## tetragonal zircon BiVO4 (space group I41/amd, No. 141), Re_Bi defect, 1/6 substitution
PBEsol results
net spin magnetic moment per cell: 2 μ_B
max. atomic spin moment ms: 1.442 μ_B

## ScInAlN3 (space group P3m1), neutral N vacancy (next to 3 In and 1 Sc), 48-atom cell
PBEsol results
remark: doubtful: the moment doesn't fit the electron count, so bands are partly filled on this k-mesh
net spin magnetic moment per cell: 0.778 μ_B
max. atomic spin moment ms: 0.070 μ_B